DFT results

According to TASK, an O vacancy near the interface of SiO2 with the polar basal-plane faces of 4H-SiC, model 3 (0.8 Å into the amorphous SiO2 from interface 1, the Si face (0001) of 4H-SiC against SiO2, site bonded to 2 Si) (remark: one site in one model; the same calculation in HSE06 missed its lab check) has a defect effective U parameter centered on charge state +1 of -1.58 eV.

According to HISS, N on O's site near the interface of SiO2 on the polar faces of Al0.25Ga0.75N (1.2 Å into the amorphous SiO2 from interface 2, the N face, (000-1), of Al0.25Ga0.75N against SiO2, at a site bonded to 2 Si) (remark: one site in one model; includes a wider rearrangement of the stack; not converged with the cell's size; the same calculation in HSE06 missed its lab check) has a defect effective U parameter centered on charge state +2 of 1.27 eV, a defect effective U parameter centered on charge state +1 of 2.32 eV and a defect effective U parameter centered on charge state 0 of -0.95 eV.

According to TASK, a Ga vacancy near the interface of pseudomorphic Al0.25Ga0.75N on GaN(0001) (1.0 Å into the Al0.25Ga0.75N from interface 2, the N face, (000-1), of GaN against Al0.25Ga0.75N, at a site bonded to 4 N) (remark: one site in one model; the defect moves or rebonds away from this site; a broken-symmetry spin state; the same calculation in HSE06 missed its lab check) has a defect effective U parameter centered on charge state +1 of 0.38 eV.

According to HISS, a vacant O site near the amorphous HfO2/monolayer WSe2 interface (at a depth of 2.0 Å in amorphous HfO2 from interface 1, 3-fold coordinated by Hf) (remark: one site in one model; the defect moves or rebonds away from this site; includes a wider rearrangement of the stack; a lower structure may be missing; the same calculation in HSE06 missed its lab check) has a defect effective U parameter centered on charge state +1 of -0.43 eV.

According to r²SCAN, a regular Si atom (as a self-trapping site) near the interface of amorphous HfO2 on amorphous SiO2 (at a depth of 2.9 Å in amorphous SiO2 from interface 1, 4-fold coordinated by O) (remark: one site in one model; a nearby site is lower; not converged with the cell's size; the same calculation in HSE06 missed its lab check) has a defect effective U parameter centered on charge state -1 of -0.35 eV.

According to HSE06, interstitial O atom in the vicinity of the a-La2O3/a-SiO2 interface (2.0 Å into the amorphous SiO2 from interface 1, bonded to 1 La + 1 O + 1 Si at charge 0, bonded to 2 Si at charge -2) (remark: one site in one model; includes a wider rearrangement of the stack; the defect moves or rebonds away from this site; not converged with the cell's size; its depth differs with its charge; this method missed its lab check) has a defect effective U parameter centered on charge state -1 of -1.81 eV.

At the r²SCAN level, an O vacancy near the interface of amorphous Al2O3 on cubic bixbyite In2O3(001) (at a depth of 5.1 Å in amorphous Al2O3 from interface 2, 3-fold coordinated by Al) (remark: one site in one model; a nearby site is lower; a lower state of another sort isn't counted; the defect moves or rebonds away from this site; a lower structure may be missing; the same calculation in HSE06 missed its lab check) shows a defect effective U parameter centered on charge state +1 of -0.74 eV.

According to HSE06, substitutional nitrogen (N_O) near the interface in an amorphous HfO2-on-InGaZn4O7 stack, both layers amorphous (layer: amorphous InGaZn4O7, distance from interface 2: 0.2 Å, bonded atoms: 2 Hf + 1 Zn) (remark: one site in one model; includes a wider rearrangement of the stack; not converged with the cell's size; this method missed its lab check) has a defect effective U parameter centered on charge state +4 of 1.09 eV, a defect effective U parameter centered on charge state +3 of 0.68 eV and a defect effective U parameter centered on charge state +2 of -0.68 eV.